DFT results

[HSE06 on r2SCAN geometries] amorphous In-Ga oxide (In:Ga = 1:5), Ga atom (neighbours O at 1.88, 1.92, 1.93 and 1.94 Å; H at 1.69 Å; nearest metal Ga at 2.80 Å; 1.69 Å from the defect) at an O vacancy holding one H (charge +1; as H on metal; the missing O was bonded to 4 Ga; nearest metals Ga at 1.9 Å, Ga at 2.1 Å, Ga at 2.5 Å, Ga at 2.7 Å and Ga at 3.0 Å) (remark: such values missed their lab check; a learned potential made the glass; the structure isn't a minimum in HSE06; includes a lasting rearrangement of the glass): quadrupole coupling C_Q of ⁷¹Ga = 20.5 MHz, field-gradient asymmetry η = 0.24
[HSE06 on r2SCAN geometries] a-GaZnO (Ga:Zn = 2:1), Ga atom (bonded to 4 O; to 5 O without the defect; 3.65 Å from the defect) at interstitial H (charge -1; as H on metal; nearest metals Ga at 1.6 Å, Ga at 2.7 Å, Zn at 3.0 Å, Zn at 3.0 Å and Ga at 3.1 Å) (remark: such values missed their lab check; a learned potential made the glass; usually not the lowest form at this charge): quadrupole coupling C_Q of ⁷¹Ga = -9.1 MHz